DFT results

At the r²SCAN+rVV10 level, one In atom on free-standing graphene with a six-atom hole (one ring) whose 6 rim atoms each carry one H (remark: this method missed its lab check) shows a −ΔE<sub>ads</sub> at the most stable site, relative to the free atom of 1.06 eV, an E<sub>TS</sub> (through-sheet penetration, free atom = 0) of 1.28 eV, a most favourable site energy per In atom relative to bulk In of 1.58 eV, a ΔE<sub>TS</sub> for passing through the sheet (ref. bulk In) of 3.92 eV, an energy at the most stable site relative to an adatom on the pristine sheet of -0.12 eV and a transition-state energy of through-layer migration, adatom on the pristine layer as reference of 2.22 eV.

At the r²SCAN+rVV10 level, single Re atom on freestanding monolayer 1H-MoSe<sub>2</sub> with a V_Mo defect (remark: this method missed its lab check; a second code binds it more weakly) shows a −ΔE<sub>ads</sub> at the most stable site, relative to the free atom of 12.15 eV.

According to r²SCAN+rVV10, single Ni atom on unsupported graphene with a six-carbon pore, one hexagon in size, whose 6 pore-edge atoms are substituted by N (remark: this method missed its lab check) has a −ΔE<sub>ads</sub> at the most stable site, relative to the free atom of 4.50 eV, a most favourable site energy per Ni atom relative to bulk Ni of 0.35 eV and an energy at the most stable site relative to an adatom on the pristine sheet of -3.30 eV.

According to PBEsol on rescaled r²SCAN geometries, a pair of substitutional P and S atoms on the Cu sublattice of Cu (copper) [Fm-3m] (108-site supercell, 3.69 Å apart, on lattice sites 3.57 Å apart, sharing 4 host neighbours) (remark: the same calculation in r2SCAN missed its lab check on indium's pairs in Cu and Ag) has a binding energy of the complex (positive if association is favoured) of 0.057 eV.